DFT results

DFT (r2SCAN) gives ThFe₂B₂ [P6₂22, no. 180] a theoretical density of 9.52 g/cc, an energy above the convex hull of competing phases of 113 meV per atom, an E_coh of 5.76 eV atom⁻¹ and a N(EF) of 0.34 per eV per atom.

r2SCAN+U predicts that ZnNi₂GeO₅ [C2, no. 5] has a magnetic moment of 0.00 Bohr magnetons per atom.

r2SCAN+U fit to orders, Monte Carlo gives Ac₂NiMnO₆ [Fm3̄m, no. 225] a Curie temperature TC by total-energy mapping of 348 K.

DFT (r2SCAN) gives Ti₄MnInGaAl [Pmmm, no. 47] a theoretical density of 5.66 g/cc, an E_coh of 4.17 eV atom⁻¹ and a N(EF) of 0.647 per eV per atom.

DFT (r2SCAN) predicts that In2Al3N5 [P21] has a heat of formation of -0.99 eV atom⁻¹.

r2SCAN+rVV10 gives ThCu₅Sb₃ [P2₁/m, no. 11] an atomic volume of 18.8 Å³ per atom.

DFT (r2SCAN) gives Zr2SiO6 [C2] an atomic volume of 11.3 Å³ per atom.

r2SCAN+rVV10 predicts that Ti₂CO₂ [P6̄m2, no. 187] has a magnetic moment of 0.00 Bohr magnetons per atom.

r2SCAN with spin-orbit coupling predicts that rhombohedral BFO has a net canted moment per magnetic ion of 0.041 Bohr magnetons and a spin canting angle of 0.50 °.

r2SCAN with independent particles and G0W0's gap, at long wavelengths gives Ba₂YGaTe₅ [Cmc2₁, no. 36] (gap: G0W0, wavelength: 589, thickness: 500) a long-wavelength refractive index (IPA) of 2.60 and an independent-particle birefringence Δn in the long-wavelength limit of 0.113.

DFT (r2SCAN) gives Cr₂Au₂C [P3̄m1, no. 164] a maximum local moment m_max of 2.18 Bohr magnetons, a saturation magnetization of 0.00 T, a magnitude of the spin polarisation P at the Fermi energy of 0.00 % and an E(lowest non-FM order) − E(FM) of -228.6 meV per magnetic atom.

DFT (r2SCAN) predicts that Sc2GaB2 [Pmmm] has an atomic volume of 13.4 Å³ per atom.

DFT (r2SCAN) gives Sc₃MgSi [Cmcm, no. 63] (remark: the magnetic order is undecided) a maximum local moment m_max of 0.29 Bohr magnetons, a saturation magnetization of 0.16 T, a magnitude of the spin polarisation P at the Fermi energy of 8 % and an E(lowest non-FM order) − E(FM) of 3 meV per magnetic atom.

DFT (r2SCAN) predicts that FeGa₂Sn [P4̄, no. 81] has a calculated E_gap of 0.00 eV.

r2SCANh predicts that ZrTiF₆ [Fm3̄m, no. 225] has a calculated E_gap of 1.47 eV.

DFT (r2SCAN) gives Mn₂TaSi [Fm3̄m, no. 225] a K0 of 258 GPa.